First-principles data

bare CoSi2(111), ending in a Si-Co-Si trilayer, surface Co atom (bonded to 7 Si, and to In of the adsorbate; 0.6 Å below the adsorbate-free surface's top heavy atom) beside reacted InCl3 (split into Cl2In (on Co and Si) and Cl (on Co and Si)), coverage 0.91 per nm² / r2SCAN ΔSCF on r2SCAN+rVV10 geometries (remark: its lab check passed, but had no case like this; its calibration, in a metal, may not carry over; other products may be lower) / core-level Co 2p3/2 binding energy (from the Fermi level, calibrated to one measured line): 778.39 eV
adsorbate-free Co(0001), surface Co atom (bonded to 9 Co, and to 3 C of the adsorbate; 0.3 Å above the adsorbate-free surface's top heavy atom) beside intact adsorbed hexafluorobutadiene, coverage 1.19 per nm² / RPBE ΔSCF on r2SCAN+rVV10 geometries (remark: its lab check passed, but had no case like this; its calibration, in a metal, may not carry over; about the mean of a spin-split line) / core-level Co 2p3/2 binding energy (from the Fermi level, calibrated to one measured line): 778.42 eV